Mg3Rh13 (space group Amm2) | r2SCAN | magnetic moment 0.28 μB per atom